Computed values

r2SCAN gives ruthenium-99 Mössbauer spectra of Nb<sub>6</sub>MnRu<sub>5</sub> (Immm) a mean isomer shift against Ru metal of 0.05 mm/s.